Calculated properties

At the r2SCAN level, CoRhRu (Pmm2) (remark: doubtful: it includes the strain energy of another functional's geometry) shows a formation enthalpy of 0.1 eV per atom.
At the r2SCAN level, InTi₃Zr₃Hf (P-6m2) (1/1 SL) shows a formation enthalpy of 0.0 eV per atom.
According to PBEsol, TaBaO₃ (Pm-3m) has a volume of 14 Å^3/atom.
At the r2SCAN level, GaAlHgAgO₄ (P3m1) (1/1 SL) shows a calculated density of 8.041 g cm⁻³, an avg. NN distance rNN of 2.030 Å, a cell length a of 2.942 Å, a c lattice constant of 12.92 Å, an average nearest-neighbor distance around Al (CN = 6) of 1.940 Å and an average nearest-neighbor distance around Ga (CN = 6) of 1.983 Å.